trigonal Ta<sub>2</sub>N (P-3m1, No. 164), unsupported (0001) film with a thickness of 1.47 nm, made, 9 atomic layers, both faces Ta-terminated and cut 1.26 Å above the next N layer
functional: RPBE on rescaled r²SCAN geometries
density of states at the Fermi level: 0.359 states/(eV atom)

HfN (Fm-3m), free-standing 0.64 nm thick (110) film, 4 atomic layers
functional: RPBE on rescaled r²SCAN geometries
remark: functionals differ widely on its moments; another spin state competes
density of states at the Fermi level: 0.380 states/(eV atom)

tetragonal TiAl<sub>3</sub> (I4/mmm, No. 139), site-exchange disorder, D022 structure, long-range order parameter 0.89, where 1 is ordered and 0 random, begun with parallel moments
functional: LDA on PBEsol geometries
remark: relaxed without spin
density of states at the Fermi level: 0.50 states/(eV atom)
excess energy per atom over the defect-free crystal: 0.057 eV per atom

TaC (Fm-3m), free-standing 1.16 nm thick (111) film, 9 atomic layers, both faces Ta-terminated
functional: PBEsol + non-self-consistent spin-orbit coupling on rescaled r²SCAN geometries
density of states at the Fermi level: 0.405 states/(eV atom)

orthorhombic PdSi (Pnma, No. 62), unsupported nanowire of diameter 0.93 nm with its axis along [001], made, 28 atoms per repeat, as Pd14Si14
functional: PBEsol on rescaled r²SCAN geometries
remark: partly reconstructed from the ideal cut
density of states at the Fermi level: 0.221 states/(eV atom)

cubic Al<sub>2</sub>Pt (Fm-3m, No. 225), unsupported (100) film with a thickness of 0.79 nm, made, 5 atomic layers, both faces Al-terminated
functional: RPBE on rescaled r²SCAN geometries
density of states at the Fermi level: 0.398 states/(eV atom)

TaN (Fm-3m), free-standing 0.78 nm diameter [110] nanowire, 14 atoms per repeat, as Ta7N7
functional: r2SCAN
remark: magnetic here, unlike the bulk, perhaps spuriously
density of states at the Fermi level: 0.187 states/(eV atom)

cubic AlNi (Pm-3m, No. 221), rhodium atoms randomly occupying nickel lattice sites, 2.8 per 100 lattice sites, or 6% of the Ni sites
functional: LDA on PBEsol geometries
density of states at the Fermi level: 0.41 states/(eV atom)

cubic AlNi<sub>3</sub> (Pm-3m, No. 221), site-exchange disorder, long-range order parameter 0.90, where 1 is ordered and 0 random, begun with parallel moments
functional: r²SCAN on PBEsol geometries
remark: any ferromagnetism of this host is weak, and may not be real; this functional tends to overestimate metals' moments
density of states at the Fermi level: 0.64 states/(eV atom)
excess energy per atom over the defect-free crystal: 0.023 eV per atom

cubic Rh (Fm-3m, No. 225), copper atoms randomly occupying rhodium lattice sites, 12.0 per 100 lattice sites
functional: r²SCAN on PBEsol geometries
density of states at the Fermi level: 1.2 states/(eV atom)

Mo3Al (Pm-3n), free-standing 0.81 nm diameter [110] nanowire, 24 atoms per repeat, as Al6Mo18
functional: r2SCAN
remark: magnetic here, unlike the bulk, perhaps spuriously; functionals differ widely on its moments; its moments gain little, and may vanish with more k-points
density of states at the Fermi level: 0.716 states/(eV atom)

Ni2Si (Pnma), free-standing 0.57 nm diameter [010] nanowire, 9 atoms per repeat, as Ni6Si3
functional: RPBE on rescaled r²SCAN geometries
remark: functionals differ widely on its moments
density of states at the Fermi level: 0.862 states/(eV atom)

cubic AlIr (Pm-3m, No. 221), magnesium atoms randomly occupying aluminum lattice sites, 25.0 per 100 lattice sites, or 50% of the Al sites
functional: r²SCAN on PBEsol geometries
density of states at the Fermi level: 0.22 states/(eV atom)

hexagonal Ru (P6<sub>3</sub>/mmc, No. 194), magnesium atoms randomly occupying ruthenium lattice sites, 3.1 per 100 lattice sites
functional: LDA on PBEsol geometries
density of states at the Fermi level: 0.82 states/(eV atom)

orthorhombic IrSi (Pnma, No. 62), unsupported (001) film with a thickness of 1.88 nm, made, 24 atomic layers, both faces Si-terminated and cut 0.89 Å above the next Ir layer
functional: PBEsol on rescaled r²SCAN geometries
density of states at the Fermi level: 0.419 states/(eV atom)

tetragonal ZrAl<sub>3</sub> (I4/mmm, No. 139), unsupported (110) film with a thickness of 0.71 nm, made, D023 structure, 5 atomic layers, both faces Al-terminated
functional: RPBE on rescaled r²SCAN geometries
density of states at the Fermi level: 0.550 states/(eV atom)